Calculated properties

* diamond cubic silicon, Ga<sub>Si</sub>-Al<sub>Si</sub> complex, charge -1, spin 1/2, about C3v symmetry, nucleus: Si with 4 Si at 2.35 to 2.36 Å, 5.83 Å from the atom with the most spin, mean of 3 alike: DD-PBE0 on HSE06 geometries (remark: the isotropic part lacks core polarization) isotropic part of the ²⁹Si hyperfine tensor -8.98 MHz, ²⁹Si anisotropic HFCC A<sub>aniso</sub> (A∥ = A<sub>iso</sub> + 2A_aniso) -1.79 MHz